Simulation summary

r2SCAN+U predicts that a (011)-oriented NiSO4 surface (No. 62) has a surface energy per unit area of 0.63 J m-2. r2SCAN gives magnesium cadmium oxide (MgCdO2) (No. 166) an E_form of -2.06 eV/atom. r2SCAN+rVV10 gives CsYSn4S10 (P-1) a D_calc of 3.88 g/cc and a cohesive energy of 4.03 eV/atom. r2SCAN+rVV10 gives lead tin sulfide (PbSn3S4) (No. 146) (no spin) a D_calc of 5.50 g/cc and a cohesive energy of 3.74 eV/atom. r2SCAN+rVV10 predicts that PrB2O4Cl (P-1) has an E_form of -2.96 eV/atom. r2SCAN predicts that strontium copper fluoride (SrCuF4) (No. 140) has an E_form of -3.06 eV/atom. HSE06 gives Sc2Sr3O5Se (No. 123) a calculated energy band gap of 4.22 eV. r2SCAN+U predicts that copper nickel oxide (Cu3NiO4) (No. 2) has a magnetization M of 0.04 μB/atom. r2SCAN predicts that lithium niobium iron phosphide (LiNbFe2P2) (No. 51) has a V/N of 13.3 Å³ per atom. r2SCAN predicts that the (105) surface of YMn2B2 (I4/mmm) has a surface energy per unit area of 2.12 J m-2. r2SCAN predicts that a (01-12)-oriented surface of Fe8Al intermetallic (No. 148) has a surface energy per unit area of 2.50 J m-2. the RPA on formation and cohesion (on r2SCAN's orbitals) gives strontium nickel fluoride (SrNiF6) (No. 132) a cohesive energy in the random-phase approximation of 3.74 eV/atom and a RPA energy of formation ΔEf of -2.47 eV/atom. AMSET (on r2SCAN's bands) predicts that indium gallium nitride (InGaN2) (No. 33) (light: sun, lifetime: 1, gap: HSE06, bands: semilocal) has an electron drift mobility in the PV cell of 2453.7 cm2/V·s and a hole mobility in the cell of 45.6 cm2/V·s. r2SCAN+rVV10 predicts that Sc2SiSe5 (No. 194) has a magnetization M of 0.00 μB/atom. r2SCAN predicts that ZnInGeN3 (Cc) has a magnetization M of 0.00 μB/atom. r2SCAN+U+rVV10 predicts that manganese tin oxide (Mn2Sn2O5) (No. 2) has a V/N of 13.8 Å³ per atom. HSE06 predicts that cobalt tungsten nitride (CoWN2) (No. 63) has a calculated minimum direct energy gap of 0.60 eV. r2SCAN+rVV10 gives Ge2Te (No. 194) a magnetization M of 0.00 μB/atom. PBEsol predicts that Cr2TaC2P (No. 194) has a highest magnetic moment on any atom of 0.72 μ_B, a magnetisation μ0M of 0.00 T, an abs((N_↑ − N_↓)/(N_↑ + N_↓)) at EF of 0.00 % and a ferromagnetic stabilization energy relative to the lowest competing magnetic order of -20 meV per magnetic atom. r2SCAN+U+rVV10 gives nickel palladium oxide (NiPd2O5) (No. 147) a V/N of 10.3 Å³ per atom. r2SCAN+U predicts that Y2NiSiO6 (Pnma) has a highest magnetic moment on any atom of 1.65 μ_B, a magnetisation μ0M of 0.00 T and a ferromagnetic stabilization energy relative to the lowest competing magnetic order of -6 meV per magnetic atom. r2SCAN predicts that copper gallium oxide (Cu5GaO4) (No. 5) has a V/N of 13.5 Å³ per atom. r2SCAN+rVV10 predicts that lanthanum gold sulfide (LaAuS) (No. 64) has a D_calc of 8.82 g/cc, a ΔE vs. competing phases of 33 meV per atom, a cohesive energy of 5.42 eV/atom and a density of states at the Fermi level of 0.23 per eV per atom. r2SCAN+U predicts that Mn2NiSb2O10 (No. 136) has a shear modulus μ of 113 GPa and a Young's modulus of 289 GPa.